DFT results

Crystal  System  Method  Remark  Trap charge state in equilibrium with EF at Ev of 4H-SiC [e]  Stable charge state for EF at the 4H-SiC conduction band minimum [e]
H_i near the SiO2/4H-SiC(0001) and (000-1) interfaces (structure model 3)  2.4 Å from interface 2 on the amorphous SiO2 side, C face (000-1) of 4H-SiC, q = +1: 1 O bonds, q = -1: 1 O bonds  HISS  one site in one model; shallow levels aren't counted; includes a wider rearrangement of the stack; its rebonding leaves an atom further out short of a bond; involves a charge that breaks a bond of the interface's own; the H stays a proton, with its electrons on the stack's own atoms; its depth differs with its charge  1  -1
interstitial C defect in the near-interface region of an Al2O3/4H-SiC(0001) stack  3.6 Å into the 4H-SiC from interface 2, the C face, (000-1), of 4H-SiC against Al2O3, bonded to 1 C + 3 Si at charge +2, bonded to 1 C + 3 Si at charge -2  r2SCAN  one site in one model; shallow levels aren't counted; includes a wider rearrangement of the stack  2  -2